Formula  Space group  Case  Functional  Calculated band gap [eV]  lab value
GaAlN2  R3m  -  HSE06  4.0  -
NaBiSe2  Fd-3m  -  PBE+rVV10L  1.4  -
rock salt lithium fluoride  -  -  PBE  9.2  band gap 13.6 eV (direct)
antimony(III) selenide  Pnma  sheet, 1-layer  HSE06@PBE  1.4  bulk Sb2Se3 (orthorhombic, Pnma): band gap 1.2 eV (0 K, approximate)